Simulation summary

gaseous Zr(NEt2)2, name: bis(diethylamido)zirconium by PBE0-D3(BJ)//ωB97X-D3(BJ) (remark: not checked against measurements; a ground state's spin is unsure; not a one-electron transition, so may not be a spectrum's first strong band) => vertical ionization energy 5.36 eV
gaseous P(O)H2, name: dihydridooxophosphorus by PBE0-D3(BJ)//ωB97X-D3(BJ) (remark: not checked against measurements) => vertical ionization energy 9.95 eV, adiabatic ionization energy 9.08 eV, vertical electron affinity 1.27 eV, adiabatic electron affinity 1.74 eV, anion vertical detachment energy 2.01 eV
gaseous HfCl3(OSiMe3), name: trichloro(trimethylsiloxo)hafnium by PBE0-D3(BJ)//ωB97X-D3(BJ) (remark: not checked against measurements) => vertical ionization energy 10.23 eV, adiabatic ionization energy 9.44 eV, adiabatic electron affinity 0.66 eV, anion vertical detachment energy 2.16 eV
gaseous GeClI2, name: chlorodiiodogermyl radical by CCSD(T)//ωB97X-D3(BJ) (remark: not checked against measurements) => vertical ionization energy 8.52 eV, adiabatic ionization energy 7.79 eV, adiabatic electron affinity 3.79 eV
gaseous SiF(OEt), name: ethoxofluorosilicon by ωB97M-V//ωB97X-D3(BJ) (remark: not checked against measurements) => vertical ionization energy 10.07 eV, adiabatic ionization energy 9.39 eV
gaseous SiF3(SH), name: trifluoro(sulfanyl)silane by ωB97M-V//ωB97X-D3(BJ) (remark: not checked against measurements) => vertical ionization energy 11.16 eV, adiabatic ionization energy 10.64 eV, adiabatic electron affinity (the anion is in loosely held pieces) 0.01 eV
gaseous CH2FCF2, name: 1,1,2-trifluoroethyl radical by PBE0-D3(BJ)//ωB97X-D3(BJ) (remark: not checked against measurements) => vertical ionization energy 9.90 eV, vertical electron affinity 0.16 eV, adiabatic electron affinity (the anion is in loosely held pieces) 2.01 eV, anion vertical detachment energy (the anion is in loosely held pieces) 4.20 eV
gaseous GaMe2(OAc), name: (acetato)dimethylgallium by PBE0-D3(BJ)//ωB97X-D3(BJ) (remark: not checked against measurements) => vertical ionization energy 9.71 eV, adiabatic ionization energy 8.83 eV
gaseous IrMe2, name: dimethyliridium by r²SCAN-D4//ωB97X-D3(BJ) (remark: not checked against measurements) => vertical ionization energy 7.85 eV, adiabatic ionization energy 7.80 eV, vertical electron affinity 0.92 eV
gaseous PtOBr2, name: dibromooxoplatinum by r²SCAN-D4//ωB97X-D3(BJ) (remark: not checked against measurements; a ground state's spin is unsure; lacks the spin-orbit correction) => vertical ionization energy 9.66 eV
gaseous FeCl2(CO)2, name: dicarbonyldichloroiron by r²SCAN-D4//ωB97X-D3(BJ) (remark: not checked against measurements) => vertical ionization energy 8.97 eV, vertical electron affinity 2.05 eV, adiabatic electron affinity 3.01 eV, anion vertical detachment energy 3.22 eV
gaseous nBuOH, name: 1-butanol by B2GP-PLYP-D3(BJ)//ωB97X-D3(BJ) => vertical ionization energy 10.59 eV